First-principles data

Ta5Al in C2/m, at 9 GPa by PBEsol -> volume 16.7 Å3/atom
Ir3Ru2 in #139 by PBEsol -> volume 13.8 Å3/atom
Cd7Cu in Fmmm by HSE12s (remark: doubtful: it relaxed to a cell whose proportions differ from the given one's by over 8%) -> volume 21.3 Å3/atom
Nb2Se5 in Pmma by MACE-MPA-0 (machine-learned potential) -> volume 27.3 Å3/atom